r2SCAN+rVV10 gives the band of the symmetric Mo-O stretch of O bonded to Mo (one mode per cell) at the reacting site before the step O-H* + O-MoO2Cl* → (O)2MoO2* + HCl (earlier: MoO2Cl2 binds at O-H and loses Cl as HCl) on amorphous InGaZnO4 with 6.9 OH per nm² (1.2 nm² cell) (remark: one small patch, and a learned potential made the glass) a d_avg of the bonds involved in the stretching mode of 1.700 angstrom and a Cartesian interatomic force constant along the bond of 45.0 eV/Å².